Calculated properties

thermal ALD of Ru on Ru(0001) from Ru(hfac)2(CO)2, then NH3, then H2, doses: 10 Pa for 2 s then 100 Pa for 10 s then 100 Pa for 10 s, with 5 s purges, hfac: hexafluoroacetylacetonate by a mean-field microkinetic model on optB88-vdW//rev-vdW-DF2 (worse than guessing on published processes) (remark: this model missed its lab check; the model has no sink for the precursor's carbon, so any that stays limits growth; self-limited growth) → net growth per cycle of ruthenium at a deposition temperature of 400 °C 0.93 atoms/nm²
thermal ALD of RuAl on Al-terminated RuAl(100) from RuH2(PF3)4, then AlH3(N(CH3)3), doses: 10 Pa for 2 s then 100 Pa for 10 s, with 5 s purges by a mean-field microkinetic model on optB88-vdW//rev-vdW-DF2 (worse than guessing on published processes) (remark: this model missed its lab check; growth from the precursor alone may be false; some by-products' volatility is assumed; the cycles deposit an excess of the co-reactant's metal, off the film's composition, with solid AlP favoured; the amount may depend on the film's assumed reach; the co-reactant alone keeps depositing its own metal) → net growth per cycle of ruthenium at a deposition temperature of 400 °C 1.4 atoms/nm²